Computed values

Q: What does r2SCAN give for an O-site vacancy in wurtzite beryllium monoxide in P6<sub>3</sub>mc (total spin moment of 0 μB in the 0 charge state and 1 μB in the -1 charge state) (remark: one charge is never the lowest (negative U); such energies were too low in their lab check)?
A: The E<sub>abs</sub> for electron photoemission to the conduction band from q = -1 (vertical) is 2.49 eV and the photon energy of vertical emission on hole capture at charge -1, if radiative is 6.07 eV.